TaMoCo4Pt2 (space group No. 38) by r²SCAN -> electronic density of states near the Fermi level (within about 0.4 eV) 0.553 states/eV per atom, spin polarization near the Fermi level 8.49 %, maximum spin magnetic moment on a single atom 1.231 μB